Computed values

Task: estimate the HSE06 hybrid DFT result for interstitial H in amorphous In-Ge oxide (In:Ge = 5:1) (mean over 3 sites with 2 In around the hydroxyl's O) (remark: a learned potential made the glass; not checked against measurements).
Answer: lowest single-hop barrier (charge +1, the proton moves to another O) 0.44 eV

Q: What does DD-PBE0 give for Cl interstitial in amorphous In2O3 (site average) (remark: a learned potential made the glass; not checked against measurements; a lower hop is often missed; one hop doesn't show how mobile it is)?
A: The lowest single-hop barrier (charge -1, Cl moves to another place) is 1.76 eV.